When the (010) surface of orthorhombic CoSe2 (Pnnm) (11.4 Å film) is calculated with BEEF-vdW, the electron work function is 5.42 eV.